First-principles data

Q: What does rev-vdW-DF2//r2SCAN+rVV10 give for the reaction O-H* + Ru(PhEt)(Et-chd) → O-Ru(Et-chd)(PhEt·H)* (Ru(PhEt)(Et-chd) = (1-ethyl-1,4-cyclohexadiene)(ethylbenzene)ruthenium) on α-cristobalite SiO2(101) with 4.9 Q³ silanols per nm² (surface cell area 1.63 nm²) (remark: not checked against measurements)?
A: The reaction energy from the separated reactants to the adsorbed products, with the surface annealed is -0.17 eV.

Task: estimate the r2SCAN+rVV10 result for the reaction MoOCl(μ-O)* + H2 → MoHO(μ-O)* + HCl on Si(100)-(2×1), with one H on each dimer atom, carrying the product of Si-H* + MoO2Cl2 → Si-MoO2Cl* + HCl (with one of its O inserted into a bond of the surface) (surface cell area 1.18 nm²) (remark: not checked against measurements; a barrierless path may exist; a lower path may exist; a spin crossing wasn't calculated; the precursor's own reaction is doubtful).
Answer: barrier height measured from the adsorbed state 1.39 eV

Task: estimate the r2SCAN+rVV10 result for H2 adsorbed on a full inhibitor layer of butyltrihydroxysilane (bound by Si(nBu)(OH)3 → SiC4H11O3* + ½ H2; 5.6 per nm²) on pristine TiN(100) (surface cell area 1.78 nm²) (remark: this method missed its lab check on layers' densities and losses).
Answer: molecular adsorption energy (negative if bound) -0.03 eV

Task: estimate the HSE06-D3(BJ)//r2SCAN+rVV10 result for the reaction [C6H12BO2]* + Ru(tmm)(CO)3 → [C6H12BO2]Ru(tmm)(CO)2* + CO (Ru(tmm)(CO)3 = tricarbonyl(trimethylenemethane)ruthenium) at a full inhibitor layer of pinacolborane (bound by HBpin + H* → BC6H12O2* + H2; 1.7 per nm²) on amorphous Si3N4 film surface with NH2 and NH site densities of 4.3 and 4.3 nm⁻², respectively (surface cell area 1.16 nm²) (remark: not checked against measurements; its edge-sharing tetrahedra may be unusually reactive; one patch of a glass that a learned potential made; the slab has a lower form).
Answer: transition-state energy relative to the separated reactants 1.68 eV, barrier height measured from the adsorbed state 2.26 eV, ΔE_rxn (separated reactants → adsorbed products) 1.29 eV and reaction energy from the separated reactants to the separated products 1.30 eV

Q: What does transition-state theory on optB88-vdW//r2SCAN+rVV10 give for tris(tert-butoxy)(hydroxy)silane adsorbed on a full inhibitor layer of aniline (bound by aniline → C6H6N* + ½ H2; 1.9 per nm²) on clean Ru(0001) (supercell area 1.57 nm², p_gas = 10 Pa) (remark: not checked against measurements; with estimated vibrations)?
A: The log10 θeq of the intact molecule at 250 °C, neglecting reactions is -0.3.

Task: estimate the optB88-vdW//r2SCAN+rVV10 result for tricarbonyl(trimethylenemethane)ruthenium adsorbed on a full inhibitor layer of butanoic acid (bound by nPrCOOH → C4H7O2* + ½ H2; 6.1 per nm²) on clean Cu(111) (surface cell area 1.48 nm²) (remark: not checked against measurements).
Answer: molecular adsorption energy (negative if bound) -0.54 eV

Task: estimate the transition-state theory on rev-vdW-DF2//r2SCAN+rVV10 result for the reaction [C4H11O3Si]H* + HfCp(NMe2)3 → [C4H11O3Si]Hf(C5H5)(NMe2)2* + HNMe2 (HfCp(NMe2)3 = (cyclopentadienyl)tris(dimethylamido)hafnium) at a full inhibitor layer of butyltrihydroxysilane (bound by Si(nBu)(OH)3 → SiC4H11O3* + ½ H2; 5.4 per nm²) on clean W(110) (supercell area 1.48 nm², p_gas = 10 Pa) (remark: not checked against measurements; from a constrained structure, not a true saddle; the final products' energy is unknown; with estimated vibrations).
Answer: lg(r_net / s⁻¹) per site, competing pathways excluded, T = 150 °C -65.6, lg(r_net / s⁻¹) per site, competing pathways excluded, T = 250 °C -54.5 and lg(r_net / s⁻¹) per site, competing pathways excluded, T = 350 °C -46.8

Task: estimate the transition-state theory on r2SCAN+rVV10 result for Mo(CO)6 adsorbed on chlorinated monoclinic HfO2(-111), with 2.3 terminal Cl and 6.9 bridging Cl per nm² (1.31 nm² cell, gas at 10 Pa) (remark: not checked against measurements; includes the strain of a crowded layer).
Answer: log10 θeq of the intact molecule at 250 °C, neglecting reactions -9.0

Q: What does r2SCAN+rVV10 give for the reaction Ge-H* + aniline → Ge-NHPh* + H2 on Ge(100)-(2×1), with one H on each dimer atom (1.28 nm² cell) (remark: this method missed its lab check on barriers; a lower path may exist)?
A: The barrier height measured from the adsorbed state is 2.04 eV and the transition-state energy relative to the separated reactants is 1.65 eV.

Q: What does transition-state theory on rev-vdW-DF2//r2SCAN+rVV10 give for the reaction InCp → In* + C5H5* (InCp = (cyclopentadienyl)indium) at a full inhibitor layer of aniline (bound by aniline → C6H6N* + ½ H2; 2.6 per nm²), less one molecule per cell, on clean Mo(110) (supercell area 1.54 nm², p_gas = 10 Pa) (remark: not checked against measurements; the product can fall back, so it assumes a further step that takes 1 s; with estimated vibrations)?
A: The lg(r_net / s⁻¹) per site, competing pathways excluded, T = 150 °C is 0.2, the lg(r_net / s⁻¹) per site, competing pathways excluded, T = 250 °C is 0.2 and the lg(r_net / s⁻¹) per site, competing pathways excluded, T = 350 °C is 0.0.

Q: What does ωB97M-V//r2SCAN+rVV10 give for the reaction Mo(cht)(CO)2* + H2 → MoH(CO)2(cht·H)* (with further changes of bonds) on amorphous Ta2O5 (4.7 OH·nm⁻²) following chemisorption of Mo(cht)(CO)3 as Mo(cht)(CO)2* + CO (surface cell area 1.27 nm²) (remark: not checked against measurements; one patch of a glass that a learned potential made; other bonds change too; the slab has a lower form)?
A: The ΔE_rxn (separated reactants → adsorbed products) is 0.29 eV.

Q: What does r2SCAN+rVV10 give for the reaction F* + Hf(MeCp)2Me(OMe) → Me* + Hf(MeCp)2F(OMe) (Hf(MeCp)2Me(OMe) = methoxo(methyl)bis(methylcyclopentadienyl)hafnium) on amorphous Al2O3 with 7.2 F per nm² (2.22 nm² cell) (remark: this method missed its lab check on barriers; a lower path may exist; an unconfirmed saddle; one patch of a glass that a learned potential made; the slab has a lower form)?
A: The barrier height measured from the adsorbed state is 1.57 eV and the transition-state energy relative to the separated reactants is -0.65 eV.

Task: estimate the HSE06-D3(BJ)//r2SCAN+rVV10 result for the reaction O-H* + MoO2Cl2 → O-MoO2Cl* + HCl at a full inhibitor layer of trimethoxy(propyl)silane (bound by Si(nPr)(OMe)3 + H* → SiC5H13O2* + CH4O; 2.0 per nm²) on amorphous WO3 with 4.1 OH per nm² (a model of tungsten's native oxide) (1.46 nm² cell) (remark: not checked against measurements; from a constrained structure, not a true saddle; one patch of a glass that a learned potential made).
Answer: transition-state energy relative to the separated reactants 0.27 eV, barrier height measured from the adsorbed state 1.02 eV and increase in TS energy caused by the inhibitor, relative to the uninhibited surface, each at its best site 0.59 eV

Task: estimate the transition-state theory on rev-vdW-DF2//r2SCAN+rVV10 result for tetrakis(dimethylamido)hafnium adsorbed on a full inhibitor layer of ethanol (bound by EtOH → C2H5O* + H*; 5.1 per nm²) on clean (001) surface of C54-type TiSi2 (supercell area 1.57 nm², p_gas = 10 Pa) (remark: not checked against measurements; the slab has a lower form; with estimated vibrations).
Answer: log10 θeq of the intact molecule at 250 °C, neglecting reactions -11.2